First-principles data

Crystal, Space group, Theory, Inelastic lifetime τ of 2 eV electrons in the G0W0 approximation [fs], Electron inelastic mean free path λ at 2 eV in the G0W0 approximation [nm], Electron inelastic mean free path λ at 5 eV in the G0W0 approximation [nm], G0W0 quasiparticle lifetime of holes 2 eV below the Fermi level [fs], G0W0 hole inelastic mean free path at 2 eV [nm]
TaGa3, I4/mmm, G₀W₀@r2SCAN, 10.9, 5.6, 1.8, 13.9, 8.3
L12 PdCu3, Pm-3m, G₀W₀@r2SCAN, 14.2, 16.4, 2.8, 5.2, 1.06
Cu2GeTe3, #44, G₀W₀@r2SCAN, 10.7, 3.4, 1.6, 4.8, 0.9
shandite-type Rh3Pb2S2, -, G₀W₀@r2SCAN, 5.8, 3.0, 1.4, 4.0, 0.78
Hf2CP, #194, G₀W₀@r2SCAN, 10.9, 7.1, 1.2, 13.6, 7.2
Y3AlO, Pm-3m, G₀W₀@r2SCAN, 2.65, 1.0, 0.4, 5.7, 2.0
Ni6ZnSb, #225, G₀W₀@r2SCAN, 6.2, 5.0, 1.8, 2.0, 0.3
CsCl-type MgRh, Pm-3m, G₀W₀@r2SCAN, 5.9, 4.4, 1.6, 2.1, 0.7